Simulation summary

We ran non-spin-polarized r²SCAN+rVV10//rev-vdW-DF2 in VASP on SiCl2* → SiCl* + Cl* on HfSi(210) (remark: the same calculation in rev-vdW-DF2 missed its lab check; these minima needn't be the lowest) and found that its forward barrier from the local minimum just before the transition state is 0.170 eV and its reverse barrier from the local minimum just after the transition state is 0.462 eV.
We ran non-spin-polarized r²SCAN+rVV10//rev-vdW-DF2 in VASP on the SiH(a) → H(a) + Si(a) dissociation step on the Pt(111) facet (remark: the same calculation in rev-vdW-DF2 missed its lab check; these minima needn't be the lowest) and found that its forward barrier from the local minimum just before the transition state is 0.838 eV and its reverse barrier from the local minimum just after the transition state is 0.675 eV.
We ran non-spin-polarized r²SCAN+rVV10//rev-vdW-DF2 in VASP on the reaction HF* → F* + H* on RuAl(110) (remark: the same calculation in rev-vdW-DF2 missed its lab check; these minima needn't be the lowest) and found that its forward barrier from the local minimum just before the transition state is 0.179 eV and its reverse barrier from the local minimum just after the transition state is 1.732 eV.